* the gas-phase ligand exchange WH2Cp2 + SiH3N(CH3)2 → WH(N(CH3)2)Cp2 + SiH4: ωB97X-D3(BJ) length of the newly formed W–N bond in the first product 2.06 Å, Mayer bond index for the W-N bond formed in the first product 0.94, Hirshfeld stockholder charge on the first product's tungsten atom 0.32 e, r(Si–H) for the bond formed in the second product 1.48 Å, Mayer's bond order for the new silicon-hydrogen bond in the second-listed product 0.96, q_Hirshfeld(Si) in product 2 0.29 e